Simulation summary

With PET-OMat-S (machine-learned potential), we obtain for a 2D slab of Ti$_{2}$Te$_{3}$S (+1.5% in-plane biaxial strain) an energy relative to the unstrained cell of 3.784 meV/atom and a mean in-plane stress, positive in tension of 1.042 N/m.
With LDA, we obtain for tetragonal Ba$_{6}$GeSnO$_{2}$ (P4/mmm) an energy of formation of -1.51 eV/atom.
With r²SCAN, we obtain for rhombohedral Hf$_{3}$Nb$_{2}$C$_{5}$ (R$\bar{3}$m) (at 10 gigapascals) a density of states within about 0.2 eV of the Fermi level of 0.269 states/eV per atom.
Calculations on monoclinic HfO$_{2}$ ((001) biaxial strain, ε = -1.2%) with r²SCAN yield a longest distance from Hf to its first shell of neighbours of 2.253 Å and a strain normal to the (001) plane of 1.201 %.
Calculations on orthorhombic IrCuAl$_{2}$ (Cmme) ((010) biaxial strain, ε = +1.2%) with PET-OMAD-S (machine-learned potential) yield a volume of 13.4 Å³/atom.
Calculations on rock-salt YS (Fm-3m) (at 4.5 GPa) with PBEsol yield a lattice constant a of 5.386 Å, a density of 5.143 g/cm³, a mean distance to the nearest neighbour of 2.693 Å, a shortest distance from S to its first shell of neighbours of 2.693 Å, a longest distance from S to its first shell of neighbours of 2.693 Å and a change in volume of -3.914 %. Experimentally, YS (Fm-3m) at ambient pressure has a density of 4.83 g/cm³. Experimentally, YS (cubic, Fm-3m) at ambient pressure has a = 5.496 Å.
With r2SCAN+rVV10, we obtain for trigonal EuGeN$_{2}$ (P3m1) (remark: doubtful) a density of states within about 0.2 eV of the Fermi level of 0.641 states/eV per atom and a spin polarisation near the Fermi level of 85.26 %.
Calculations on Pb2ZrTiO6 (P4mm) (-3% uniaxial strain along [001], other dimensions held) with CHGNet 0.3.0+D3(BJ) (machine-learned potential) yield an energy relative to the unstrained cell of 5.822 meV/atom and a uniaxial stress, positive in tension of -4.654 GPa.
With PBE, we obtain for CaCdCo4O8 (F-43m) (at 10 GPa) a lattice constant a of 8.314 Å, a density of 5.966 g/cm³, a mean distance to the nearest neighbour of 1.942 Å, a shortest distance from Cd to its first shell of neighbours of 2.102 Å, a longest distance from Cd to its first shell of neighbours of 2.102 Å and a change in volume of -4.951 %.
With r²SCAN, we obtain for rhombohedral YSc$_{2}$Ga$_{2}$N$_{5}$ (R3m) (at the lattice parameters of YSc$_{2}$In$_{2}$N$_{5}$) a calculated band gap of 1.39 eV.
Calculations on a 2D slab of NbSe$_{2}$ (+2.4% in-plane biaxial strain) with PBE yield a work function of 5.65 eV.
Calculations on trigonal CuSbSe$_{2}$ (P3m1) with PBE yield a volume of 26.6 Å³/atom.
With WC, we obtain for orthorhombic CdZn$_{9}$ (Amm2) ((001) biaxial strain, ε = -1.5%) (remark: doubtful: the k-mesh, or the interpolation on it, may be too coarse) a density of states within about 0.2 eV of the Fermi level of 0.212 states/eV per atom.
Calculations on PbAs2O6 (P-31m) (on the lattice of HgAs2O6) with vdW-DF yield an elastic constant C33 of 151.8 GPa, an elastic constant C44 of 63.10 GPa, a Poisson's ratio (Hill average) of 0.312, a longitudinal speed of sound in a polycrystal of 5.844 km/s, a transverse speed of sound in a polycrystal of 3.053 km/s and an elastic Debye temperature of 434.9 K.
Calculations on In2AlAs3 (P3m1) (-2.4% uniaxial strain along [11-20]) with B3LYP yield a calculated smallest direct gap of 1.201 eV.
With SevenNet-0 (machine-learned potential), we obtain for trigonal HfSi$_{5}$C$_{4}$Ge$_{2}$ (P3m1) a volume of 14.2 Å³/atom.
Calculations on Nb$_{2}$AlC MAX phase (P6$_{3}$/mmc) ((11$\bar{2}$0) biaxial strain, ε = -1%) with PBEsol yield a volume of 14.1 Å³/atom.
Calculations on tetragonal AuLi$_{2}$AsTe$_{4}$ (P$\bar{4}$2m) ((110) biaxial strain, ε = -0.8%) with PBE+D4 yield a calculated band gap of 0.00 eV.
Calculations on trigonal Ge$_{9}$Si$_{7}$ (P3m1) with PBE yield a lattice constant a of 3.966 Å, a lattice constant c of 26.01 Å, a density of 3.985 g/cm³, a mean distance to the nearest neighbour of 2.413 Å, a shortest distance from Si to its first shell of neighbours of 2.356 Å and a longest distance from Si to its first shell of neighbours of 2.447 Å.
With PBE, we obtain for hexagonal Ta$_{3}$V$_{7}$Ge$_{6}$ (P$\bar{6}$2m) a density of states within about 0.4 eV of the Fermi level of 0.740 states/eV per atom.
Calculations on Mg6Fe16P7 (Fm-3m) with PBE yield a volume of 12.0 Å³/atom.
Calculations on InAlPSb (Pmm2) (+1.2% uniaxial strain along [001]) with PBEsol+D3(BJ) yield a volume of 26.6 Å³/atom.
With PBEsol, we obtain for hexagonal SiSn (P$\bar{6}$m2) a shear modulus (Hill average) of 37.48 GPa, a Young's modulus (Hill average) of 93.58 GPa, an elastic constant C11 of 120.2 GPa, an elastic constant C12 of 38.31 GPa, an elastic constant C13 of 25.40 GPa and an elastic constant C33 of 139.7 GPa.
With PET-OMAD-S (machine-learned potential), we obtain for tetragonal Li$_{2}$PtF$_{6}$ (P4$_{2}$/mnm) (biaxially strained by +3% in the (001) plane, cell otherwise fixed) an energy relative to the unstrained cell of 6.453 meV/atom and a mean in-plane stress, positive in tension of 2.919 GPa.
With LDA, we obtain for cubic Mn$_{3}$AsC (Pm$\bar{3}$m) (remark: not the ground state) a density of states within about 0.2 eV of the Fermi level of 0.990 states/eV per atom, a spin polarisation near the Fermi level of 32.82 % and a largest spin moment on one atom of 1.297 μB.
With PBE, we obtain for orthorhombic NiCuZn$_{2}$ (Pmmm) ((010) biaxial strain, ε = +1.2%) a density of states within about 0.2 eV of the Fermi level of 0.409 states/eV per atom, a mean Fermi velocity of 6.649 10⁵ m/s, an energy relative to the unstrained cell of 0.855 meV/atom and a mean in-plane stress, positive in tension of 0.853 GPa.
With PBE+U, we obtain for trigonal MgZnO$_{2}$ (P3m1) (shear strain of +4.5% between the [1$\bar{1}$00] and [11$\bar{2}$0] directions) a lowest optical phonon at the zone centre (negative if imaginary) of 133.0 cm⁻¹.
Calculations on monoclinic AlB$_{5}$N$_{6}$ (Cm) with PET-MAD-S 1.6 (machine-learned potential) (remark: doubtful: it includes the strain energy of another functional's geometry) yield an energy of formation of -1.22 eV/atom.
With rVV10, we obtain for SnMoS2Se2 (Cm) an energy of formation of -0.42 eV/atom.
Calculations on hexagonal Ni$_{8}$In$_{3}$Bi (P$\bar{6}$m2) with vdW-DF-C09 yield a volume of 14.0 Å³/atom.
Calculations on Mg3S2Se (P-3m1) (+2% biaxial strain in the (11-20) plane) with LDA yield a strain normal to the (11-20) plane of -1.067 %.
With PBEsol, we obtain for monoclinic Ni$_{8}$GeSi$_{7}$ (Cm) ((001) biaxial strain, ε = -0.8%) a density of states within about 0.4 eV of the Fermi level of 0.274 states/eV per atom and a mean in-plane stress, positive in tension of -2.265 GPa.